{"formula": "wurtzite AlN with Ge on 12.5% of the cation sites and compensating vacancies on 4.17% of the cation sites", "case": "stress-free, one quasi-random Al40Ge6N48 cell, uniform polarization reversal through the layered hexagonal structure", "xc": "DFT-PBEsol", "remark": "the same calculation in r2SCAN+rVV10 missed its lab check; real films switch at far lower fields", "intrinsic switching field from the maximum slope of the energy path, forward [MV/cm]": 26.6, "intrinsic coercive field from the maximum slope of the switching path, backward [MV/cm]": 25.0}
{"formula": "wurtzite AlN with Mg on 16.7% of the cation sites and Ta on 8.33% of the cation sites", "case": "(0001) film at 0% biaxial strain, one quasi-random Al36Mg8Ta4N48 cell, uniform polarization reversal through the layered hexagonal structure", "xc": "DFT (LDA)", "remark": "the same calculation in r2SCAN+rVV10 missed its lab check; real films switch at far lower fields", "intrinsic switching field from the maximum slope of the energy path, forward [MV/cm]": 27.6, "intrinsic coercive field from the maximum slope of the switching path, backward [MV/cm]": 25.9}
{"formula": "polar orthorhombic (Pca21) ZrO2 with Si on 6.25% of the cation sites", "case": "(111) film at 0% biaxial strain, one quasi-random Zr30Si2O64 cell, uniform polarization reversal with oxygen crossing the cation planes, through Pbcm", "xc": "DFT (LDA)", "remark": "the same calculation in r2SCAN+rVV10 missed its lab check; real films switch at far lower fields", "intrinsic switching field from the maximum slope of the energy path, forward [MV/cm]": 17.0, "intrinsic coercive field from the maximum slope of the switching path, backward [MV/cm]": 19.7}
{"formula": "magnesium- and tantalum-codoped wurtzite AlN, with 25% and 12.5% of cation sites occupied, respectively", "case": "(0001) film at +2% biaxial strain, one quasi-random Al30Mg12Ta6N48 cell, uniform polarization reversal through the layered hexagonal structure", "xc": "r2SCAN+rVV10", "remark": "this method missed its lab check; real films switch at far lower fields", "intrinsic switching field from the maximum slope of the energy path, forward [MV/cm]": 11.6, "intrinsic coercive field from the maximum slope of the switching path, backward [MV/cm]": 10.4}